Compound, Space group, Case, Functional, Result
In2N, R-3m, -, PBEsol, lowest optical phonon at the zone centre (negative if imaginary) 36.39 cm⁻¹
ilmenite-type ZnTiO3, -, -1.2% (0001) biaxial strain, SG4, lowest optical phonon at the zone centre (negative if imaginary) 140.5 cm⁻¹; mean electronic relative permittivity 5.856; long-wavelength refractive index (mean over directions) 2.420; birefringence (extraordinary less ordinary index) -0.215
ZrNb2W3, P4/mmm, on the lattice of MoNb2W3, PBEsol, lowest optical phonon at the zone centre (negative if imaginary) 70.72 cm⁻¹
SrYAl4, F-43m, -1% (110) biaxial strain, PBEsol, lowest optical phonon at the zone centre (negative if imaginary) 139.0 cm⁻¹
InGa2N3, P3m1, -, r2SCAN, lowest optical phonon at the zone centre (negative if imaginary) 56.03 cm⁻¹
AlGa3P3Sb, P3m1, -, r2SCAN, lowest optical phonon at the zone centre (negative if imaginary) 46.39 cm⁻¹; mean lattice thermal conductivity at 300 K 24.96 W/(m K); lattice thermal conductivity across the c axis at 300 K 30.61 W/(m K); mean lattice thermal conductivity at 300 K with a single isotope of each element 25.58 W/(m K)
MgZn3Se4, P-43m, -, r²SCAN+D4, lowest optical phonon at the zone centre (negative if imaginary) 69.99 cm⁻¹; mean electronic relative permittivity 5.780; long-wavelength refractive index (mean over directions) 2.404; birefringence (extraordinary less ordinary index) 0.000
Ti2Mo2CN, Imm2, -, PBEsol, lowest optical phonon at the zone centre (negative if imaginary) 140.1 cm⁻¹